Q: What does r²SCAN on r²SCAN+rVV10 geometries give for an S atom (in Cl2S, which has no bond to the surface; bonded to 2 Cl) of reacted SOCl2 (split into Cl2S (with no bond to the surface) and O (on Si)) on Si(100)-(2×1), with one OH and one H on each dimer, and every OH on the same side of the row (coverage 0.85 per nm²) (remark: the surface is metastable, as it has a lower form; other products may be lower; less sure, as electrons probably drifted into a level that the hole pulls down; a charge-transfer final state, so the main line may lie higher)?
A: The Bader charge of S with the core hole (hole charge included) is 0.33 e and the gain in QTAIM electron population of the adsorbate due to the core hole (exaggerates the charge transfer) is 0.60.

Task: estimate the r²SCAN+rVV10 result for the ligand transfer Cl* + Htfac → tfac* + HCl (tfac = trifluoroacetylacetonate), which hands tfac to a top Cu atom (originally bonded to 3 Cl) on CuCl (110) surface (periodic surface cell, 1.60 nm² in area) (remark: not checked against measurements; includes a rearrangement after desorption; the whole slab distorted, so it may not be the real surface).
Answer: E_des of the gaseous product -0.60 eV

Q: What does rev-vdW-DF2 give for CoH(PF3)4 adsorbed on the N(CH3)2-precovered Si-terminated CoSi2(111) surface (2.7 N(CH3)2/nm²) (slab area 1.49 × 10⁻¹⁴ cm² per cell)?
A: The q_ads (Bader) is -0.20 e, the Δφ on adsorption is 0.36 eV and the highest harmonic vibrational frequency of the adsorbate is 1802 cm-1.

Task: estimate the r²SCAN molecular dynamics result for one impact of a neutral 25 eV Ar atom on α-quartz SiO2(0001) with 9.7 geminal silanols per nm² after substituting Cl for 6.3 OH per nm² (incidence along the normal, b = 1.97 Å to Cl at height 2.7 Å above the top and b = 1.32 Å to H at height 1.7 Å above the top, aimed 0.1 Å from the highest Si atom, slab at 0 K, depths referenced to the host's highest atom, positive below, negative above) (remark: one trajectory, not a mean).
Answer: depth of the impinging particle after 382.4 fs of simulation time -3.60 Å

Q: What does DFT-PBEsol give for randomly placed Nb atoms on Ti sites in TiSi2 [Fddd] (2.9 per 100 lattice sites, or 9% of the Ti sites)?
A: The RMS atomic displacement from lattice sites is 0.02 Å and the maximum principal strain relative to the perfect crystal at equal volume, in any cell, ±2 percentage points is 0.2 %.

Task: estimate the TASK result for N on Ge's site near the interface of GeO2 on Ge(001) (4.0 Å into the Ge from interface 1) (remark: one site in one model; shallow levels aren't counted).
Answer: thermodynamically stable charge state across the entire band gap of Ge -1 e

Q: What does transition-state theory on r²SCAN+rVV10 with PBEsol's prefactor give for a single hafnium adatom at the B-type step edge, with its triangular microfacet, on palladium (111) (remark: this method missed its lab check on barriers; the adatom is metastable, as it's lower once it enters or rearranges the surface; the slab's magnetism may be an artefact)?
A: The hop-over (roll-over) step-descent rate per path at 25 °C is 1.9e-12 s⁻¹, the hop-over (roll-over) step-descent rate per path at 100 °C is 1.1e-07 s⁻¹, the hop-over (roll-over) step-descent rate per path at 250 °C is 0.032 s⁻¹ and the hop-over (roll-over) step-descent rate per path at 400 °C is 33 s⁻¹.

Task: estimate the hybrid DFT (HSE06) result for a near-interface N dangling bond back-bonded to two Si and one Ga for Si3N4 on polar Al0.25Ga0.75N faces (Al0.25Ga0.75N(0001) metal face/a-Si3N4 interface 1, 1.4 Å into the Si3N4) (remark: one site in one model; one charge is only metastable; the glass itself may hold the carrier; the carrier is trapped on other atoms nearby; this method missed its lab check).
Answer: thermodynamic charge transition level ε(+1/0) referenced to the Al0.25Ga0.75N valence band maximum 0.43 eV